Mg2PtAu (P4/mmm) was studied in r2SCAN, where its Vzz at the Au nucleus equals 1.76 ×10²¹ V/m², its EFG asymmetry (Au) equals 0.00, its absolute value of eQV_zz/h at the gold nucleus equals 23.3 MHz and its highest Au NQR frequency equals 11.7 MHz.
the Ca-Ga-Al compound Ca5GaAl2 (I4/mcm, tetragonal) was studied in r2SCAN, where its Vzz at the Ga nucleus equals 2.26 ×10²¹ V/m², its EFG asymmetry (Ga) equals 0.00, its absolute value of eQV_zz/h at the gallium nucleus equals 9.36 MHz, its highest Ga NQR frequency equals 4.68 MHz, its Vzz at the Al nucleus equals -2.60 ×10²¹ V/m² and its EFG asymmetry (Al) equals 0.11.
Sr2Au2Sb (Immm) was studied in r2SCAN+rVV10, where its Vzz at the Au nucleus equals 37.5 ×10²¹ V/m² and its EFG asymmetry (Au) equals 0.43.
the Pt-Pd-Sn compound Pt2PdSn (P4/mmm, tetragonal) was studied in r2SCAN, where its Vzz at the Pt nucleus equals -19.7 ×10²¹ V/m² and its EFG asymmetry (Pt) equals 0.01.
Within r2SCAN, the La-Pd-Zn compound La4PdZn (P4/mcc, tetragonal) is found to have a Vzz at the Zn nucleus of 1.20 ×10²¹ V/m², an EFG asymmetry (Zn) of 0.00, an absolute value of eQV_zz/h at the zinc nucleus of 3.54 MHz and a highest Zn NQR frequency of 1.06 MHz.
Within r2SCAN, the lanthanum palladium gold boride La2Pd6AuB (C2/m, monoclinic) is found to have a Vzz at the La nucleus of 3.68 ×10²¹ V/m², an EFG asymmetry (La) of 0.49, an absolute value of eQV_zz/h at the lanthanum nucleus of 18.4 MHz, a highest La NQR frequency of 3.83 MHz, a Vzz at the Au nucleus of -39.7 ×10²¹ V/m² and an EFG asymmetry (Au) of 0.16.
the La-Pt-Au compound LaPtAu11 (C2/m, monoclinic) was studied in r2SCAN, where its Vzz at the Pt nucleus equals 14.7 ×10²¹ V/m² and its EFG asymmetry (Pt) equals 0.61.
Within r2SCAN, the Hf-Ir-Pd compound Hf4IrPd (P4/mcc, tetragonal) is found to have a Vzz at the Hf nucleus of 19.2 ×10²¹ V/m², an EFG asymmetry (Hf) of 0.75, an absolute value of eQV_zz/h at the hafnium nucleus of 1567 MHz, a highest Hf NQR frequency of 316 MHz, a Vzz at the Ir nucleus of -18.4 ×10²¹ V/m² and an EFG asymmetry (Ir) of 0.00.